| Crystal | Symmetry | Case | Functional | Remark | Result |
|---|---|---|---|---|---|
| Pb2SSe | - | free-standing 2D crystal, both in-plane lattice constants changed by +0.5% | r2SCAN meta-GGA | doubtful | electron band mass 0.15 m_e |
| Pt2Co3Fe3 | Pmmm | uniaxially strained by +0.75% along [100] | DFT-LDA | - | magnetization M 1.60 μB per atom |
| AlBAs2 | P3m1 | - | r2SCAN meta-GGA | doubtful: the result may have an error that comes from the set-up or the analysis | mean distance between the As site and its first-shell neighbors 2.262 Å |
| Pd6TlBBi | P-6 | - | LAK | - | N(E) within ~0.2 eV of E_F 0.334 states/eV per atom |